Computed values

* adsorbed cyclo-CCHCHCHCH on the (111) surface of platinum: rev-vdW-DF2 shortest bond from adsorbate C to surface Pt 1.99 Å, longest C-C bond length within the adsorbate 1.52 Å, longest C-H bond length within the adsorbate 1.10 Å